We ran r²SCAN on TiAl3 (I4/mmm, No. 139) and found that its volume is 16 Å³/atom.
When BaCaSn2O6 (P4/mmm, No. 123) is calculated with r²SCAN, the net moment is 0.0 μB/atom.
We ran r²SCAN on ZnAlAsSe (Pmm2, No. 25) and found that its density is 4.48 g/cm³, its energy above competing phases is 40 meV/atom and its cohesive energy is 3.31 eV/atom.
When Ca3SbN (Pm-3m) is calculated with HSE, the theoretical least direct gap is 1.10 eV and the theoretical band gap with spin-orbit coupling is 0.97 eV.
When LaAg2Bi2 (Cmcm, No. 63) is calculated with r²SCAN+rVV10, the density is 9.93 g/cm³, the energy above competing phases is 32 meV/atom, the cohesive energy is 3.66 eV/atom and the states at Fermi level is 0.26 per eV per atom.
When LaZnPO (P4/nmm) is calculated with a photovoltaic cell's simulation (drift-diffusion, with HSE06's gap and AMSET on r²SCAN's bands), the cell efficiency in sunlight is 3.7 %, the fill factor in sunlight is 68 %, the short-circuit current per watt in sunlight is 82 mA/W and the open-circuit voltage in sunlight is 0.67 V.
When Mo2Fe3Si (P63/mmc, No. 194) is calculated with r²SCAN, the volume is 13 Å³/atom.
When HfPdH (Cmcm, No. 63) is calculated with r²SCAN, the shear modulus is 30 GPa and the Young's modulus is 86 GPa.